Computed values

- RbNa2AcBr6 (R3, no. 146): r²SCAN+rVV10 shifted to the HSE06 gap refractive index at long wavelengths 1.72, electronic permittivity 2.95, refractive index at 589 nm 1.75, birefringence at long wavelengths 0.008, birefringence at 589 nm 0.008, Abbe number 34
- C8H14 (P2_1/c, no. 14): r²SCAN+rVV10 shifted to the HSE06 gap refractive index at long wavelengths 1.62, electronic permittivity 2.61, refractive index at 589 nm 1.64, birefringence at long wavelengths 0.110, birefringence at 589 nm 0.126, Abbe number 42
- FeSn2F11 (Ibam, no. 72): r²SCAN+U shifted to the HSE06 gap refractive index at long wavelengths 1.53, electronic permittivity 2.35, refractive index at 589 nm 1.55, birefringence at long wavelengths 0.034, birefringence at 589 nm 0.038, Abbe number 43
- Cs3NaIrO4 (C2/c): r²SCAN shifted to the HSE06 gap refractive index at long wavelengths 1.91, electronic permittivity 3.63, refractive index at 589 nm 2.00, birefringence at long wavelengths 0.180, birefringence at 589 nm 0.243, onset of direct absorption at 1 per μm 2.47 eV
- Ba3UZrS6 (R-3c, no. 167): r²SCAN+rVV10 shifted to the HSE06 gap refractive index at long wavelengths 3.21, electronic permittivity 10.3, refractive index at 589 nm 2.02, birefringence at long wavelengths 1.235, birefringence at 589 nm 0.763, onset of direct absorption at 1 per μm 0.87 eV
- SrVHTeO6 (P2_1/c, no. 14): r²SCAN shifted to the HSE06 gap refractive index at long wavelengths 1.94, electronic permittivity 3.77, refractive index at 589 nm 1.99, birefringence at long wavelengths 0.071, birefringence at 589 nm 0.085, Abbe number 26
- Na4Pa3TaN8 (R-3m, no. 166): r²SCAN shifted to the HSE06 gap + spin-orbit coupling refractive index at long wavelengths 2.47, electronic permittivity 6.11, refractive index at 589 nm 2.62, birefringence at long wavelengths 0.476, birefringence at 589 nm 0.566, onset of direct absorption at 1 per μm 3.09 eV
- Ca2Gd2NiMnO8 (Cm, no. 8): r²SCAN+U shifted to the HSE06 gap refractive index at long wavelengths 2.19, electronic permittivity 4.81, refractive index at 589 nm 2.31, birefringence at long wavelengths 0.086, birefringence at 589 nm 0.153, Abbe number 11
- Na3Ce2PuS6 (C2/m, no. 12): r²SCAN shifted to the HSE06 gap refractive index at long wavelengths 2.08, electronic permittivity 4.34, refractive index at 589 nm 2.15, birefringence at long wavelengths 0.155, birefringence at 589 nm 0.192, Abbe number 17
- Rb2PaNp3O12 (P1): r²SCAN shifted to the HSE06 gap refractive index at long wavelengths 1.91, electronic permittivity 3.65, refractive index at 589 nm 1.96, birefringence at long wavelengths 0.024, birefringence at 589 nm 0.033, Abbe number 23
- Ca2AlRhO5 (Cmc2_1, no. 36): r²SCAN shifted to the HSE06 gap refractive index at long wavelengths 2.06, electronic permittivity 4.26, refractive index at 589 nm 2.13, birefringence at long wavelengths 0.162, birefringence at 589 nm 0.193, Abbe number 21
- Ag2Cr3TaS8 (P2/m): r²SCAN shifted to the HSE06 gap refractive index at long wavelengths 3.21, electronic permittivity 10.3, refractive index at 589 nm 3.90, birefringence at long wavelengths 0.308, birefringence at 589 nm 0.794, onset of direct absorption at 1 per μm 1.44 eV
- NaLi2GdBi2 (P-3m1, no. 164): r²SCAN shifted to the HSE06 gap refractive index at long wavelengths 3.83, electronic permittivity 14.6, refractive index at 589 nm 3.68, birefringence at long wavelengths 0.073, birefringence at 589 nm 0.133, onset of direct absorption at 1 per μm 0.86 eV
- Ca2CoSbO6 (P2_1/c, no. 14): r²SCAN+U shifted to the HSE06 gap refractive index at long wavelengths 2.10, electronic permittivity 4.39, refractive index at 589 nm 2.21, birefringence at long wavelengths 0.099, birefringence at 589 nm 0.133, Abbe number 10
- BiNiPtO6 (P4_2nm, no. 102): r²SCAN+U shifted to the HSE06 gap refractive index at long wavelengths 3.49, electronic permittivity 12.2, refractive index at 589 nm 3.26, birefringence at long wavelengths 0.288, birefringence at 589 nm 0.209, onset of direct absorption at 1 per μm 1.01 eV
- PbOs(PO4)2 (C2/m): r²SCAN shifted to the HSE06 gap refractive index at long wavelengths 1.96, electronic permittivity 3.83, refractive index at 589 nm 2.19, birefringence at long wavelengths 0.065, birefringence at 589 nm 0.349, onset of direct absorption at 1 per μm 2.13 eV
- Ca3Fe2W2O12 (Pm): r²SCAN+U shifted to the HSE06 gap refractive index at long wavelengths 2.21, electronic permittivity 4.89, refractive index at 589 nm 2.31, birefringence at long wavelengths 0.010, birefringence at 589 nm 0.014, Abbe number 15
- TlCeZnTe3 (Cmcm, no. 63): r²SCAN+rVV10 shifted to the HSE06 gap refractive index at long wavelengths 2.72, electronic permittivity 7.40, refractive index at 589 nm 2.95, birefringence at long wavelengths 0.103, birefringence at 589 nm 0.138, onset of direct absorption at 1 per μm 2.85 eV
- La4Cu4O4SeS3 (P4mm): r²SCAN shifted to the HSE06 gap refractive index at long wavelengths 2.49, electronic permittivity 6.19, refractive index at 589 nm 2.63, birefringence at long wavelengths 0.107, birefringence at 589 nm 0.145, Abbe number 13
- TlSe-type KInS2: r²SCAN shifted to the HSE06 gap refractive index at long wavelengths 2.17, electronic permittivity 4.71, refractive index at 589 nm 2.27, birefringence at long wavelengths 0.182, birefringence at 589 nm 0.203, Abbe number 15
- LaSmCr2O8 (I-4m2, no. 119): r²SCAN+U shifted to the HSE06 gap refractive index at long wavelengths 2.03, electronic permittivity 4.14, refractive index at 589 nm 2.11, birefringence at long wavelengths 0.139, birefringence at 589 nm 0.123, onset of direct absorption at 1 per μm 2.33 eV
- RbAgBrCl (Cmcm, no. 63): r²SCAN+rVV10 shifted to the HSE06 gap refractive index at long wavelengths 1.84, electronic permittivity 3.38, refractive index at 589 nm 1.88, birefringence at long wavelengths 0.090, birefringence at 589 nm 0.106, Abbe number 28
- Fr2B2S5 (Cmcm, no. 63): r²SCAN+rVV10 shifted to the HSE06 gap refractive index at long wavelengths 1.92, electronic permittivity 3.68, refractive index at 589 nm 1.98, birefringence at long wavelengths 0.395, birefringence at 589 nm 0.461, Abbe number 19
- Nb2S9 (P-1, no. 2): r²SCAN+rVV10 shifted to the HSE06 gap refractive index at long wavelengths 2.68, electronic permittivity 7.16, refractive index at 589 nm 3.15, birefringence at long wavelengths 0.285, birefringence at 589 nm 0.889, onset of direct absorption at 1 per μm 2.09 eV